First-principles data

TASK predicts that near-interface V_O, SiO2 on the polar faces of GaN (2.7 Å into the amorphous SiO2 from interface 2, the N face, (000-1), of GaN against SiO2, at a site bonded to 2 Si) (remark: one site in one model; one charge is only metastable; not converged with the cell's size; the same calculation in HSE06 missed its lab check) has an ε(+2/+1) − E_VBM, GaN of 3.51 eV.
HISS predicts that H_i near the Al2O3/GaN(0001) interface (4.6 Å into the amorphous Al2O3 from interface 2, the N face, (000-1), of GaN against Al2O3, bonded to 1 O at charge +1, bonded to 1 Al at charge -1) (remark: one site in one model; a metastable level in HSE06; the same calculation in HSE06 missed its lab check) has an ε(0/-1) − E_VBM, GaN of 1.54 eV.